First-principles data

* TiZrHfTe3S3 (P1, #1): r2SCAN+rVV10 (remark: doubtful: it includes the strain energy of another functional's geometry) ΔE_mix vs. P312 HfZrTiS6 and P312 HfZrTiTe6 16.03 meV per atom